Computed values

We ran HSE06 on Er on Cd's site in wurtzite CdSe (P63mc) and found that its nearest-neighbor Er-Se distance (charge state +1) is 2.71 Å and its distance of the Er atom from the lattice site, charge +1 is 0.05 Å.